Simulation summary

Q: What does PET-OMAD-S (machine-learned potential) give for VTa2NbC4 [Pmmm]?
A: The energy of formation is -0.6 eV per atom.

Q: What does r²SCAN+rVV10 give for CaNiAg [Imma]?
A: The energy of formation is -0.1 eV per atom.

Task: estimate the r2SCAN result for PtGeSi [P4/nmm].
Answer: energy of formation -0.4 eV per atom

Q: What does HSE06 give for MgHfN2 [I-42d] (remark: doubtful: it includes the strain energy of another functional's geometry)?
A: The energy of formation is -1.3 eV per atom.

Q: What does LDA give for ZrAl2Ga [P4/mmm] (remark: doubtful: it includes the strain energy of another functional's geometry)?
A: The energy of formation is -0.5 eV per atom.

Task: estimate the PET-OMat-S (machine-learned potential) result for TaNb2SiC4 [P3m1].
Answer: energy of formation 0.1 eV per atom

Q: What does HSE06 give for Ti2VAu [P42/mmc]?
A: The energy of formation is -0.2 eV per atom.

Q: What does PBEsol give for Mo6CuAg [Pm-3]?
A: The energy of formation is 0.3 eV per atom.